Simulation summary

[GGA-PBE] Co2NiSi6(100) slab (Immm), 7.6 Å film: density of states within about 0.2 eV of the Fermi level = 0.540 states/eV per atom
[DFT-LDA] PtCuSn2, (10-10) slab, about 11 Å thick, with Si for the outermost Sn: density of states within about 0.2 eV of the Fermi level = 0.449 states/eV per atom
[r2SCAN+D3(BJ)] 1T-VTe2 (P-3m1), sheet, 4 layers: density of states within about 0.2 eV of the Fermi level = 0.667 states/eV per atom, spin polarisation near the Fermi level = 75.34 %, largest spin moment on one atom = 1.608 μB
[r²SCAN] CoCuSi2(010) slab (Pmc21), 5.6 Å film: density of states within about 0.2 eV of the Fermi level = 0.604 states/eV per atom
[GGA-PBEsol] Co4HfZrSi4(010) slab (C2/m), 3.7 Å film: density of states within about 0.2 eV of the Fermi level = 0.927 states/eV per atom
[WC] rock-salt TiN(110) slab (Fm-3m), 7.4 Å film: density of states within about 0.2 eV of the Fermi level = 0.486 states/eV per atom
[GGA-PBE] InLiO(110) slab (P4/mmm), 4.3 Å film: density of states within about 0.2 eV of the Fermi level = 0.212 states/eV per atom
[GGA-PBE] LiNiO2 (I41/amd), (001) surface, 4.2 Å film: density of states within about 0.2 eV of the Fermi level = 0.602 states/eV per atom
[PW91] ordered Zr0.5Ti0.5Si(010) slab (P21/m), 5.5 Å film: density of states within about 0.2 eV of the Fermi level = 0.541 states/eV per atom
[GGA-PBE] AuGaTe2 (R3m): density of states within about 0.2 eV of the Fermi level = 0.268 states/eV per atom, mean Fermi velocity = 4.385 10⁵ m/s
[WC] body-centered cubic Au(110) slab, 6.9 Å film: density of states within about 0.2 eV of the Fermi level = 0.300 states/eV per atom
[DFT-LDA] Cu3Sn (Pmmn): density of states within about 0.2 eV of the Fermi level = 0.275 states/eV per atom
[PW91] AgCuAl2 (Pmmm): density of states within about 0.2 eV of the Fermi level = 0.284 states/eV per atom, mean Fermi velocity = 10.50 10⁵ m/s
[r²SCAN] beta-WP2(010) slab, 16.7 Å film: density of states within about 0.2 eV of the Fermi level = 0.276 states/eV per atom
[PBE+D3(BJ)] Janus PtSSe (remark: doubtful): density of states within about 0.2 eV of the Fermi level = 0.149 states/eV per atom
[r²SCAN] C54 TiGe2 (Fddd): density of states within about 0.2 eV of the Fermi level = 0.337 states/eV per atom